Simulation summary

Task: estimate the PBEsol result for neutral interstitial Ca in NbMg₁₄Ca in P-6m2 (periodic cell with 48 atoms).
Answer: density of states N(E) averaged over approximately E_F ± 0.4 eV 0.592 states/eV per atom

Q: What does PBEsol give for a neutral C vacancy (next to 6 Ti) in TiHfCN in R3m (32-atom cell)?
A: The density of states N(E) averaged over approximately E_F ± 0.4 eV is 0.275 states/eV per atom.

Task: estimate the PBEsol result for a neutral Li vacancy in Li3Mg3Hg2 in P-6m2 (24-atom cell) (remark: doubtful).
Answer: density of states N(E) averaged over approximately E_F ± 0.4 eV 0.357 states/eV per atom

Task: estimate the PBEsol result for Sn₄Pd in Ccce.
Answer: density of states N(E) averaged over approximately E_F ± 0.4 eV 0.382 states/eV per atom and largest normal-mode wavenumber at the simulation cell's Brillouin-zone center 165.6 cm-1

Task: estimate the PBE result for a neutral Mn-on-B antisite defect in MnB₂ (manganese diboride) in P6/mmm (periodic cell with 24 atoms).
Answer: density of states N(E) averaged over approximately E_F ± 0.4 eV 0.401 states/eV per atom, near-E_F spin polarization 1.35 %, net magnetic moment of the simulation cell (spin only) 3.745 μB and maximum spin magnetic moment on a single atom 2.261 μB

Q: What does PBEsol give for an In-for-Sn substitution (next to 2 Pb and 2 Sn) in PbSn₂Si in Pmm2 (25% In substitution)?
A: The density of states N(E) averaged over approximately E_F ± 0.4 eV is 0.266 states/eV per atom.

Q: What does PBE+D3(BJ) give for a Sn-for-Ga substitution in GaIn₂Sb₃ in P3m1 (1 out of 4)?
A: The density of states N(E) averaged over approximately E_F ± 0.4 eV is 0.129 states/eV per atom.

Task: estimate the RPBE result for hexagonal copper(II) sulfide.
Answer: density of states N(E) averaged over approximately E_F ± 0.4 eV 0.300 states/eV per atom